DFT results

PBEsol on r2SCAN geometries gives Al on Ru's site (in the electrode's outer plane; nearest its centre are Al at 0.0 Å, O at 1.9 Å and Ru at 2.7 Å) in a stack of Ru(0001)/amorphous SiO$_{2}$/Ru(0001) with an excess of 1.1 O atoms nm⁻² (remark: atoms' shifts narrowly missed their lab check; one small model of the interface) a defect-induced Ru 3d core-level binding energy shift (initial-state approximation, mean of 2 atoms at 3.9 Å from the defect centre) of -0.05 eV.